Calculated properties

Formula  System  Theory  Remark  Result
pristine α-Al2O3(0001)  surface Al atom (bonded to 3 O, and to N of the adsorbate; 0.5 Å above the adsorbate-free surface's top heavy atom) beside reacted Ta(NMe2)5 (split into C8H24N4Ta (on Al and O) and C2H6N (on Al)), coverage 0.73 per nm²  r²SCAN ΔSCF on r²SCAN+rVV10 geometries  its lab check passed, but had no case like this; its calibration, in a metal, may not carry over; other products may be lower  core-level Al 2p3/2 binding energy (from the vacuum level of the adsorbate-free surface, calibrated to one measured line) 77.31 eV
bare RuAl(110) surface  surface Al atom (bonded to 6 Ru and 3 Al, and to Co of the adsorbate; level with the adsorbate-free surface's top heavy atom) beside intact adsorbed CoCp(CO)2, coverage 1.00 per nm²  RPBE ΔSCF on r²SCAN+rVV10 geometries  its lab check passed, but had no case like this; its calibration, in a metal, may not carry over  core-level Al 2p3/2 binding energy (from the Fermi level, calibrated to one measured line) 71.91 eV
bare AlN(10-10)  surface Al atom (bonded to 3 N, and to Cl of the adsorbate; 0.1 Å below the adsorbate-free surface's top heavy atom) beside reacted BCl3 (split into BCl2 (on Al and N) and Cl (on Al)), coverage 1.08 per nm²  HSE06 ΔSCF on r²SCAN+rVV10 geometries  its lab check passed, but had no case like this; its calibration, in a metal, may not carry over; other products may be lower  core-level Al 2p3/2 binding energy (from the vacuum level of the adsorbate-free surface, calibrated to one measured line) 79.27 eV
bare NiAl(110) surface  surface Al atom (bonded to 6 Ni and 3 Al, and to N of the adsorbate; 0.2 Å above the adsorbate-free surface's top heavy atom) beside intact adsorbed SiH3(NEt2), coverage 1.08 per nm²  PBEsol ΔSCF on r²SCAN+rVV10 geometries  its lab check passed, but had no case like this; its calibration, in a metal, may not carry over  core-level Al 2p3/2 binding energy (from the Fermi level, calibrated to one measured line) 72.90 eV
amorphous SiO2 with 4.1 Si-CH3 per nm²  Al atom (bonded to 3 C, and to O of the surface) of intact adsorbed AlMe3, coverage 0.69 per nm²  HSE06 ΔSCF on r²SCAN+rVV10 geometries  its lab check passed, but had no case like this; one small patch, and a learned potential made the glass; its calibration, in a metal, may not carry over; at best metastable, as a reacted form is lower  core-level Al 2p3/2 binding energy (from the vacuum level of the adsorbate-free surface, calibrated to one measured line) 77.23 eV